We ran WC on the point defect $\mathrm{Se_{Ni}}$ in hexagonal perovskite barium nickelate (1 of 6 replaced) and found that its calculated widest gap near the Fermi level is 0.547 eV and its calculated gap between filled and empty levels is 0.547 eV. We ran OFR2 on a neutral Ni vacancy (12-fold site) in Ni5InP [P4/mmm] (28-atom cell) and found that its density of states within about 0.4 eV of the Fermi level is 0.456 states/eV per atom. When PtSbAs [P213] is calculated with SevenNet-l3i5 (machine-learned potential), the formation energy is -0.49 eV per atom. When the yttrium scandium indium nitride YScInN$_3$ [C2] is calculated with mTASK, the calculated widest gap near the Fermi level is 2.616 eV and the calculated gap between filled and empty levels is 2.616 eV.